DFT results

MgSnTeO6 (P-31c) by HSE06 => calculated direct band gap 4.20 eV
Sm3TaO7 (C2221) by HSE06 (remark: 4f levels left out) => calculated direct band gap 5.37 eV, calculated band gap with SOC 5.02 eV